With PBEsol, we obtain for orthorhombic IrSrBaO₄ (space group Cmcm) a formation energy of -2.02 eV/atom.
With r2SCAN+rVV10, we obtain for the (110) surface plane of cubic Ir₂MnHf (space group Fm3̄m) (film 8.9 angstroms in thickness) a surface energy of 2.56 J/m2.
With HISS, we obtain for CrAuF6 (space group R-3) a theoretical gap between filled and empty levels of 3.844 eV and a largest spin moment on one atom of 2.543 μB.
Calculations on monoclinic BiSn₆In₆Cu₈Sb₃ (space group Pm) with HSE06 (remark: doubtful: it includes the strain energy of another functional's geometry) yield a formation energy of 0.02 eV/atom.
With EAM (force field), we obtain for orthorhombic PdNiPt₄Fe₈ (space group Amm2) (remark: doubtful: it relaxed to a cell whose proportions differ from the given one's by over 8%) a volume of 12.4 Å³/atom.
With vdW-DF2, we obtain for a (101̄0)-cut slab of CoFe₃Ta₂ (approximately 12 Å thick, indexed in the ordered unit cell, with Mo on the outermost Fe sites) a net magnetic moment of 0.48 μB/atom.
With r2SCAN, we obtain for the (101) surface plane of alpha-cristobalite silicon(IV) oxide (film 4.1 angstroms in thickness) an electron affinity of 2.26 eV. When SiO2 (amorphous) is measured, the electron affinity is 0.9 eV (298 K).
With PBEsol, we obtain for the (010) surface of Al2MnWO8 (space group Cmmm) (9.7 Å film) a net magnetic moment of 0.25 μB/atom.
Calculations on F substituting for O (site 1 of 4) in HfVSi2O7 (space group C2) (1 in 21) with HSE06 (remark: doubtful: it includes the strain energy of another functional's geometry) yield a substitution energy of 3.44 eV.
Calculations on the (100) surface plane of tetragonal Al₄Ni₃Pt (space group I4/mmm) (film 4.1 angstroms in thickness) with HISS (remark: doubtful: it includes the strain energy of another functional's geometry) yield a surface energy of 1.77 J/m2.
Calculations on the (100) surface of RuB (space group Immm) (5.8 Å film) with r2SCAN+SOC yield a work function of 4.63 eV.
With HSE06, we obtain for the (110) surface plane of cubic AlCuNiZr (space group F4̄3m) (film 8.6 angstroms in thickness) a density of states within about 0.2 eV of the Fermi level of 0.454 states/eV per atom.
Calculations on the (010) surface of ScTaCo2Bi2 (space group Pmn21) (8.6 Å film) with r2SCAN yield an ionization energy of 4.20 eV.
Calculations on tetragonal MnBaP (space group P4/nmm) with PBEsol yield a lowest optical phonon at the zone centre (negative if imaginary) of 64.45 cm⁻¹.
Calculations on neutral antisite Ta on the Ru sublattice (TaRu) in cubic RuMn₄Ta (space group F4̄3m) (24-atom simulation cell) with MN15-L (remark: doubtful: the average over energy may be far from the value at the Fermi level itself, and can even change the other way) yield a density of states within about 0.4 eV of the Fermi level of 1.037 states/eV per atom.
With PET-OMAD-S (machine-learned potential), we obtain for the (110) surface plane of tetragonal Ga₄PdSc₅ (space group P4/mmm) (film 9.4 angstroms in thickness) a surface energy of 1.29 J/m2.
With PBEsol, we obtain for the (100) surface plane of tetragonal Ag₈Sb (space group I4/mmm) (film 8.7 angstroms in thickness) a work function of 4.32 eV.
With r2SCAN, we obtain for a neutral missing La atom (VLa) (next to 4 La and 12 Ni) in monoclinic AuNi₈La₃ (space group Cm) (36-atom simulation cell) a mean outward shift of the defect site's first shell of neighbours of -0.055 Å and a largest shift of a host atom of 0.489 Å.
Calculations on a (001)-cut slab of NaSbS₂ (sodium metathioantimonite) (thickness ~11 Å, Ag replacing the outermost Na atoms) with HSE06 yield an electron affinity of 4.57 eV.
Calculations on neutral antisite S on the Sn sublattice (SSn) (next to 2 Se and 4 Te) in monoclinic Sn₂SSeTe₂ (space group C2/m) (36-atom simulation cell) with LDA yield a density of states within about 0.4 eV of the Fermi level of 0.307 states/eV per atom.
With PBEsol, we obtain for tetragonal AlRu₃Nb₂ (space group P4/mmm) (remark: without LO-TO splitting) a highest zone-center phonon frequency of 350 cm-1.
Calculations on the (101) surface of La2Rh2Pd (space group P4/mbm) (3.4 Å film) with r2SCAN+SOC yield a density of states within about 0.2 eV of the Fermi level of 0.482 states/eV per atom.
Calculations on a Ni-on-Al substitution (NiAl) in scandium orthoaluminate perovskite (space group Pnma) (sublattice concentration 1/8) with WC (remark: doubtful: it includes the strain energy of another functional's geometry) yield a substitution energy of 6.30 eV.
Calculations on a neutral missing W atom (VW) in tetragonal Mo₆WNb (space group P4/mmm) (32-atom simulation cell) with MGGAC yield a density of states within about 0.4 eV of the Fermi level of 0.611 states/eV per atom.
Calculations on the (11-20) surface of InGaAl3P5 (space group R3m) (7.8 Å film) with r2SCAN yield an ionization energy of 5.81 eV.
With LDA, we obtain for the (001) surface plane of tetragonal W₂V (space group I4/mmm) (film 4.6 angstroms in thickness) a density of states within about 0.2 eV of the Fermi level of 1.484 states/eV per atom.
With HSEsol, we obtain for the (010) surface of Sr4O3F2 (space group C2/m) (5.4 Å film) an electron affinity of 1.38 eV.
With r2SCAN, we obtain for the (100) surface plane of tetragonal Al₂NiRhLa (space group P4/nmm) (film 8.5 angstroms in thickness) a surface energy of 1.51 J/m2.
With r2SCAN, we obtain for the (110) surface plane of tetragonal SrHN (space group I4mm) (film 13.2 angstroms in thickness) an ionization energy of 2.34 eV.
With PBEsol, we obtain for orthorhombic Mg₂CaS₃ (space group Immm) a mean electron effective mass of 0.44 m_e.
With r2SCAN+D4+SOC, we obtain for trigonal Ag₂Au₇ (space group P3̄1m) a density of states within about 0.2 eV of the Fermi level of 0.259 states/eV per atom.
With HSE06, we obtain for the (101̄0) surface plane of hexagonal SnPtLu (space group P6̄2m) (film 6.4 angstroms in thickness) a density of states within about 0.2 eV of the Fermi level of 0.546 states/eV per atom.